[HSE06 hybrid DFT] Hf3Pt2PdZnIn2, (010) film, about 13 Å thick ({10-10} on the underlying hexagonal axes), with Al for the outermost In: N(E) within ~0.2 eV of E_F = 0.446 states/eV per atom
[r2SCAN meta-GGA] tetragonal OsCoSr2O6, (100) surface plane, slab thickness = 11.0 Å (remark: doubtful): ⟨d_NN⟩ = 2.014 Å, height difference between the highest and lowest nuclei in the film = 10.46 Å, shortest nearest-neighbor distance = 1.733 Å